First-principles data

- Cu1 Ga1 Se6 Ti2 (P4/mmm, No. 123): PBE volume per atom 24 Å³/atom
- Ba3 O9 Ti1 Zr2 (P4/mmm, No. 123), -0.5% uniaxial deformation along [110]: rigid-ion Morse (force field) volume per atom 14 Å³/atom
- Cd2 Te3 Zn1 (Imm2, No. 44): r²SCAN volume per atom 33 Å³/atom
- C3 Nb1 Si2 (P3m1, No. 156), (11-20) in-plane biaxial strain of -3.6%: LDA calculated Eg 0.0 eV
- Pb4 S1 Sn1 Te4 (R3m, No. 160): rev-vdW-DF2 (remark: doubtful) harmonic mean of the directional hole effective masses 0.103 m₀
- Cl3 Mn1, 2D sheet, using the TiCl3 cell parameters: PBEsol magnetization M 1.0 μB/atom
- Ge3 Ir2 Ni2 Si1 (Pm, No. 6): PET-OMat-S (machine-learned potential) volume per atom 14 Å³/atom
- Ge3 N8 Zr3 (R3, No. 146): PBEsol me* 1.62 m₀